When Sn substituting for As (site 3 of 4) in In2GaAs2Sb in Pmm2 (1 in 8) is calculated with r²SCAN, the unit cell dimension a is 4.307 angstrom, the b-axis length is 4.311 angstrom, the unit-cell parameter c is 18.81 angstrom, the average nearest-neighbor distance at the 4-coordinate dopant site is 2.774 angstrom and the per-atom volume change ΔV/V0 is 1.728 %. When the (010) face of HfTa2MoC4 in C2/m (4.7 Å thin film) is calculated with GGA-PBEsol, the work function Φ is 4.14 eV. When ordered Rb0.25K0.75InSbH in R3m is calculated with PBEsol0, the calculated E_gap is 1.99 eV. When the (001) surface of SrPd5Bi2 in Immm (17.2 Å film) is calculated with GGA-PBEsol, the electronic DOS in a window of about ±0.2 eV centered on the Fermi energy is 0.658 states/eV per atom.